According to GGA-PBE, ordered Hf$_{0.4}$Zr$_{0.6}$O$_{2}$ [I4/mmm] has a unit-cell edge length a of 3.606 angstrom, a c lattice constant of 25.50 angstrom, a mass per unit volume of 7.919 g/cc, a mean nearest-neighbour (NN) spacing of 2.205 angstrom, a min. Hf–1NN distance of 2.201 angstrom and a longest Hf bond length in the first coordination shell of 2.201 angstrom. According to SevenNet-l3i5 (machine-learned potential), GeSi$_{11}$ [P3m1] has an elastic constant C$_{44}$ of 42.72 GPa, a ν$_{VRH}$ of 0.278, a Vickers hardness H$_{V}$ from an empirical formula of 7.076 GPa, a longitudinal sound speed in the polycrystalline material of 7.731 km/s, a S-wave velocity of the polycrystalline material of 4.284 km/s and a θ$_{D}$ from the mean sound velocity of 517.6 K. At the RPBE level, MnP-type palladium monosilicide [Pnma] shows a density of states N(E) averaged over approximately E$_{F}$ ± 0.2 eV of 0.288 states/eV per atom. At the r²SCAN level, MnSe$_{2}$O$_{6}$ [P2$_{1}$/c] (-1.5% uniaxial strain along [001]) (remark: doubtful) shows an effective mass of electrons of 1.36 m₀. At the mBJ level, ordered Mg$_{0.5}$Zn$_{0.5}$GeO$_{3}$ [R3] (-1.2% uniaxial strain along [11-20]) shows an effective mass of electrons of 0.38 m₀. According to GGA-PBE, Pt2GeSi [P4/mmm] has a mean atomic volume of 15.9 A^3/atom. According to PBE+D3, ordered Ga$_{0.5}$Al$_{0.5}$As$_{0.5}$Sb$_{0.5}$ [P3m1] (remark: doubtful) has a Voigt–Reuss–Hill shear modulus of 29.01 GPa, an aggregate Young's modulus Y (VRH) of 74.40 GPa, an elastic constant C$_{11}$ of 93.85 GPa, an elastic constant C$_{12}$ of 44.54 GPa, an elastic constant C$_{13}$ of 26.81 GPa and an elastic constant C$_{33}$ of 129.8 GPa. At the GGA-PBEsol level, ordered Sn$_{0.5}$Si$_{0.5}$O$_{2}$ [Cmmm] (+0.5% biaxial strain in the (010) plane) shows a directionally averaged hole effective mass (harmonic mean) of 1.340 m₀. At the GGA-PBEsol level, ordered InSb$_{0.5}$As$_{0.5}$ [P-4m2] shows an elastic constant C$_{44}$ of 28.32 GPa, a ν$_{VRH}$ of 0.298, a Vickers hardness H$_{V}$ from an empirical formula of 3.300 GPa, a longitudinal sound speed in the polycrystalline material of 3.717 km/s, a S-wave velocity of the polycrystalline material of 1.993 km/s and a θ$_{D}$ from the mean sound velocity of 208.4 K. According to GGA-PBEsol, RuPt [P-6m2] (+3% biaxial strain in the (11-20) plane, other dimensions held) has a density of states N(E) averaged over approximately E$_{F}$ ± 0.2 eV of 1.535 states/eV per atom, a mean carrier speed at the Fermi energy of 3.349 10⁵ m/s, a strain energy E$_{s}$ of 50.47 meV per atom and an average of the two in-plane principal stresses (tension taken as positive) of 17.89 GPa. According to GGA-PBEsol, RbTl$_{2}$Bi [Fm-3m] (on the lattice of KTl2Bi) has a calculated bandgap energy of 0.00 eV. At the GGA-PBEsol level, Fe2CoNi2 [R-3m] (+0.75% biaxial strain in the (0001) plane) shows a mean atomic volume of 10.8 A^3/atom. According to GGA-PBE, Sr$_{2}$TiRuO$_{6}$ [I4/m] has a ΔE$_{f}$ of -2.50 eV per atom. According to PET-OMat-S (machine-learned potential), Fe4Co5Ni [P4/mmm] (-1.5% uniaxial strain along [100]) has a strain energy E$_{s}$ of 0.632 meV per atom and an axial stress under uniaxial loading (tensile positive) of -1.153 GPa. At the GGA-PBE level, KLaTi$_{2}$O$_{6}$ [Amm2] (at 2 GPa) shows a calculated min. direct gap of 2.260 eV. According to GGA-PBE, yttrium scandate (YScO$_{3}$) [P6$_{3}$/mmc] (+0.8% uniaxial strain along [1-100]) has a mean atomic volume of 13.8 A^3/atom.